First-principles data

Within PBEsol+U, the (100) face of orthorhombic FeAsO₄ (Pmn2₁) (11.6 Å thin film) (remark: not the ground state) is found to have a largest single-site spin moment (m_max) of 4.169 Bohr magnetons. Within r2SCAN meta-GGA, the neutral Zrᵢ defect in trigonal ZrNa₂F₆ (P3̄1m) (supercell of 27 atoms) (remark: doubtful) is found to have a largest single-site spin moment (m_max) of 0.576 Bohr magnetons. The Nb_Bi defect in tetragonal Bi₂O₂Se (I4/mmm) (substituted fraction x = 1/10) was studied in r2SCAN meta-GGA (remark: doubtful), where its largest single-site spin moment (m_max) equals 0.959 Bohr magnetons. TlFeF6 (R-3) was studied in vdW-DF-cx, where its largest single-site spin moment (m_max) equals 4.126 Bohr magnetons. Within GGA-PBEsol, tetragonal UGeO₄ (I4₁/a) is found to have a largest single-site spin moment (m_max) of 1.949 Bohr magnetons. Within r²SCAN+D3(BJ)-ATM, Rb2OsF6 (Fm-3m) is found to have a largest single-site spin moment (m_max) of 1.181 Bohr magnetons. monoclinic PdGdKO₃ (C2/m) was studied in r2SCAN meta-GGA, where its largest single-site spin moment (m_max) equals 6.747 Bohr magnetons. rhombohedral IrCoF₆ (R3̄) was studied in HISS, where its largest single-site spin moment (m_max) equals 2.731 Bohr magnetons. tetragonal Al₂CoS₄ (I4₁/amd) was studied in r²SCAN+rVV10 (remark: not the ground state), where its largest single-site spin moment (m_max) equals 2.419 Bohr magnetons. Within HLE17, the neutral V_O defect (site 3 of 5) in triclinic ScAgH₄Cr₂O₁₀ (P1̄) (supercell of 36 atoms) (remark: doubtful: differences from other cells or methods may come from unequal k-meshes, smearings or other settings) is found to have a largest single-site spin moment (m_max) of 1.266 Bohr magnetons. Within DFT-LDA, the (100) face of tetragonal Pd₃Rh (I4/mmm) (3.9 Å thin film) is found to have a largest single-site spin moment (m_max) of 0.001 Bohr magnetons. The (001) face of monoclinic TiCsTe₂ (C2/c) (11.8 Å thin film) was studied in BEEF-vdW, where its largest single-site spin moment (m_max) equals 0.952 Bohr magnetons. Within r2SCAN meta-GGA, FeIr4ZnGa2 (P4/mmm) is found to have a largest single-site spin moment (m_max) of 3.441 Bohr magnetons. orthorhombic CuNpCsS₃ (Cmcm) was studied in HSE06 hybrid DFT, where its largest single-site spin moment (m_max) equals 2.896 Bohr magnetons. A sheet of AgP₂VS₆ was studied in PBEsol+SOC (remark: not the ground state), where its largest single-site spin moment (m_max) equals 1.837 Bohr magnetons and its magnitude of the largest atomic orbital magnetic moment equals 0.053 Bohr magnetons. B1 NpTe was studied in HSE06 hybrid DFT, where its largest single-site spin moment (m_max) equals 3.849 Bohr magnetons. Within r2SCAN meta-GGA, the (010) face of double perovskite RhZnLa₂O₆ (11.3 Å thin film) is found to have a largest single-site spin moment (m_max) of 0.542 Bohr magnetons. monoclinic CuSO₃ (C2/m) was studied in TM, where its largest single-site spin moment (m_max) equals 0.550 Bohr magnetons. The (001) face of ε-FeSi (P2₁3) (8.8 Å thin film) was studied in WC, where its largest single-site spin moment (m_max) equals 1.964 Bohr magnetons. Within r²SCAN+rVV10, the (11-20) surface of KMnSbI6 (P312) (7.6 Å film) (remark: doubtful: the result may have an error that comes from the set-up or the analysis) is found to have a largest single-site spin moment (m_max) of 4.533 Bohr magnetons. trigonal AlMnTlF₆ (P312) was studied in PBEsol+U, where its largest single-site spin moment (m_max) equals 4.708 Bohr magnetons. Within r2SCAN meta-GGA, the neutral Fᵢ defect in orthorhombic LaBaNO (Pmc2₁) (supercell of 32 atoms) is found to have a largest single-site spin moment (m_max) of 0.131 Bohr magnetons. The Co_Ca defect in cubic CaSiO₃ perovskite (Pm3̄m) (dopant: Co, 25%) was studied in r²SCAN+rVV10 (remark: doubtful: the cell's symmetry or starting geometry may have kept it from a lower structure), where its largest single-site spin moment (m_max) equals 2.741 Bohr magnetons. Within r²SCAN+rVV10, a sheet of trigonal Ga₂Fe₂S₅ (P3̄m1) (1-layer) (remark: not the ground state) is found to have a largest single-site spin moment (m_max) of 3.566 Bohr magnetons.